Computed values

Sr2TiSnO6 (space group I4/m) by DFT-PBEsol (remark: doubtful: the cell and its end members may not have kept one structure) → energy of mixing from SrTiO3 and SrSnO3 in the I4/mcm structure 4.460 meV/atom